DFT results

compound	space group	case	observed	theory	remark	result
orthorhombic OsSi₂	Cmce, no. 64	(110) facet, 9.5-Å-thick slab	-	MACE-MPA-0 (machine-learned potential)	-	surface formation energy 1.4 J/m²
monoclinic In₅Ga₂Sn₄	C2/m, no. 12	neutral V_{Sn} (8-fold site), 33-atom supercell, elemental reference states	-	HSE	doubtful: it includes the strain energy of another functional's geometry	energy of formation 0.1 eV
trigonal CsInVCl₆	P312, no. 149	-	-	DFT-LDA	not the ground state	magnetic moment 0.3 μB per atom
monoclinic Cs₂Tl₃Br₅	C2/m, no. 12	-	-	optB88-vdW	doubtful: it includes the strain energy of another functional's geometry	E_f -1.6 eV per atom
hexagonal TiMnSb	P6₃/mmc, no. 194	-	-	GGA-PBEsol	-	unit cell dimension a 4.481 Å; c lattice constant 5.496 Å; crystal density 7.805 g cm⁻³; mean nearest-neighbour distance 2.641 Å; smallest interatomic separation 2.587 Å
tetragonal MgHg₂Zn₂Se₅	I4̄m2, no. 119	(100) facet, 6.2-Å-thick slab	-	HISS	doubtful: it includes the strain energy of another functional's geometry	surface formation energy 0.4 J/m²
Cs2HgI4	P21	neutral I vacancy (site 3 of 4), 28-atom cell	-	v2-sregTM	-	calculated max. energy gap near EF 1.768 eV; calculated energy separation between the highest filled and lowest empty states 0.000 eV
tetragonal In₉Sn₂Bi	P4/mmm, no. 123	neutral Inᵢ, calculated in a cell of 24 atoms	-	GGA-PBEsol	-	DOS within ~0.4 eV of EF 0.475 states/eV per atom
trigonal HfTiSe₂Te₂	P3m1, no. 156	Sb_{Te} (site 1 of 4), substituted fraction x = 1/12	-	r2SCAN+D3(BJ)-ATM	-	ΔE_sub 1.4 eV
tetragonal Zr₂O	P4₂/mnm, no. 136	-	-	HSE12s	-	DOS within ~0.2 eV of EF 0.398 states/eV per atom
rhombohedral Ca₃Ni₈In	R3m, no. 160	neutral V_{Ni} (site 3 of 4), calculated in a cell of 36 atoms	-	r²SCAN	-	DOS within ~0.4 eV of EF 0.822 states/eV per atom
PdNiGe2	P21/m	(010) surface, 3.5 Å film	-	GGA-PBEsol	-	work function 4.9 eV
hexagonal TaNb₃C₂N₂	P6̄m2, no. 187	(112̄0) facet, 7.5-Å-thick slab	-	r2SCAN+SOC	-	calculated E_gap 0.0 eV
MgLa2IrO6	-	(010) film, about 8 Å thick	-	GGA-PBEsol	-	magnetic moment 0.1 μB per atom
tetragonal CaCu₉Cd₂	P4/mbm, no. 127	(100) facet, 12.4-Å-thick slab	-	GGA-PBEsol	-	work function 4.5 eV
orthorhombic NbMoSe₃Te	Pmn2₁, no. 31	two-dimensional structure, N = 2 layers	-	r2SCAN+D3(BJ)	-	DOS within ~0.2 eV of EF 0.756 states/eV per atom
PtAgCuAl9	P4mm	Pb substituting for Al (site 9 of 9), 1 in 36	-	GGA-PBEsol	-	ΔE_sub 1.4 eV
rhombohedral Ba₂SeTe	R3̄m, no. 166	-	-	r²SCAN	-	E_f -2.2 eV per atom
Fe2CrCSn	P4/mmm	Mn substituting for Cr, 25% Mn	-	HSE	-	DOS within ~0.4 eV of EF 0.261 states/eV per atom; spin polarisation in the vicinity of the Fermi level -9.57 %; total spin magnetic moment of the cell 28.49 Bohr magnetons; maximum local spin moment 3.109 Bohr magnetons
orthorhombic Mn₂PtAg	F222, no. 22	-	-	r²SCAN	-	unit cell dimension a 5.496 Å; lattice constant b 5.493 Å; c lattice constant 8.329 Å; crystal density 10.90 g cm⁻³; mean nearest-neighbour distance 2.746 Å; mean separation ⟨d⟩ between silver and its 12 closest neighbors 2.814 Å
MgSn4ZnO6	Cm	sheet, 1 layer	-	SevenNet-l3i5+D3(BJ) (machine-learned potential)	-	E_f -1.4 eV per atom
tetragonal TlCuF₃	I4/mcm, no. 140	(100) facet, 11.9-Å-thick slab	-	SevenNet-l3i5 (machine-learned potential)	-	surface formation energy 0.2 J/m²
SrHfO3	Cmcm	K substituting for Sr (8-fold site), 1 in 8	undoped SrHfO3 (cubic perovskite, Pm-3m): band gap 6.1 eV	SOGGA	-	calculated max. energy gap near EF 4.027 eV; calculated energy separation between the highest filled and lowest empty states 0.000 eV
tetragonal YbNi₂Si₂	I4/mmm, no. 139	Ag_{Ni}, substituted fraction x = 1/10	-	HSE	-	DOS within ~0.4 eV of EF 0.517 states/eV per atom